Calculated properties

binary-encounter-Bethe (BEB) theory on Hartree-Fock orbitals with an ωB97M-V threshold run on gaseous Y(OEt)3, name: triethoxoyttrium (remark: not checked against measurements) finished: peak total electron-impact ionization cross section = 25.2 Å², electron energy at the peak of the ionization cross section = 81 eV
rev-vdW-DF2 run on (CH3)3CNH2 adsorbed on CH2CHCH2-precovered Rh(111) with 3.0 CH2CHCH2 per nm², 1.01 nm² cell (remark: the layer rearranges into a higher form than its reference, and a lower one may exist) finished: shortest bond from adsorbate N to surface Rh = 2.19 Å, longest C-C bond length within the adsorbate = 1.53 Å, C-N bond length within the adsorbate = 1.51 Å
HSE06 on r2SCAN geometries run on amorphous ternary oxide containing indium and gallium in a mole ratio of 1 to 2, H atom (of a hydroxyl; nearest O at 0.995 and 1.69 Å; its O has Ga at 1.97 Å (which has 4 O), In at 2.21 Å (6 O), In at 2.42 Å (6 O)) at interstitial H (charge +1; as a hydroxyl; nearest metals Ga at 2.3 Å, In at 2.6 Å, In at 2.6 Å, Ga at 2.7 Å and Ga at 2.7 Å) (remark: such values missed their lab check, which had only other elements; a learned potential made the glass) finished: quadrupole coupling C_Q of ²H = 0.202 MHz, field-gradient asymmetry η = 0.03
hybrid DFT (HSE06) run on cubic diamond (C), nearest-neighbor Be_C–O_C pair, net spin 1 μB at charge +1 and 0 μB at charge 0 (remark: such energies were too low in their lab check) finished: vertical emission energy if radiative (electron capture at charge +1) = 4.57 eV, vertical photoionization energy (electron release from charge 0) = 5.20 eV, vertical emission energy if radiative (hole capture at charge 0) = 0.10 eV, vertical photoionization energy (hole release from charge +1) = 0.72 eV
rev-vdW-DF2 run on surface reaction Al(CH3CH(CH2)CH3)F2(ads) → AlF2(ads) + CH3CH(CH2)CH3(ads) on the Al termination of NiAl(100) finished: Al-C distance in the transition state (breaking bond) = 2.42 Å, magnitude of the transition state's imaginary frequency (rigid slab) = 66 cm-1, net Bader charge on the adsorbate in the transition state = -1.30 e, zero-point correction to the forward barrier = -0.03 eV
HSE06-D3(BJ) on r2SCAN+rVV10 geometries run on one N atom on free-standing monolayer h-BN with a four-atom hole (one N and its three neighbours) whose 6 rim atoms each carry one H, where it lands (remark: bonds of the sheet break open) finished: net spin moment = 1 μB, calculated gap between the filled and empty levels at Γ (in a periodic sheet of 74 atoms) = 2.73 eV
r2SCAN+rVV10 run on bare bixbyite Y2O3(111), etch step *Y + *OH + HF(g) → *Y-F + H2O(g) (HF turning OH into H2O; once the site has reacted with 1 HF), 1.94 nm² cell finished: highest occupied level of the slab (after the step, with any gaseous product gone, relative to vacuum) = -5.73 eV, lowest unoccupied level of the slab (after the step, with any gaseous product gone, relative to vacuum) = -2.22 eV, change in the cell's outward dipole (after the step, with any gaseous product gone, from the surface before the step) = -0.17 e Å
optB88-vdW on rev-vdW-DF2 geometries run on bare Ni(111), ordered monolayer of the alcohol C8H18O (R-OH → RO* + ½ H2, R = octyl), 5.5 molecules per nm², 2 per cell (remark: not checked against measurements; noisy by about 0.05 eV) finished: work function of the uncoated surface = 5.39 eV